Compound	Symmetry	System	Theory	Remark	Result
FePSe	Immm	-	MS0	-	total magnetic moment per atom 0.42 μB per atom
Ca4Sb2S	I-42d	(001) in-plane biaxial strain of +1%	HSE06 hybrid DFT	-	calculated band gap 1.81 eV
BaLiSbICl5	P1	-	DFT-LDA	doubtful	hole effective mass (harmonic mean over directions) 1.715 m₀
rock-salt cobalt(II) oxide	Fm-3m	(110) in-plane biaxial strain of +0.8%	PET-OMat-S (machine-learned potential)	not the ground state	ΔE vs. the undeformed cell 1.074 meV atom⁻¹; avg. in-plane stress (+ = tension) 2.100 GPa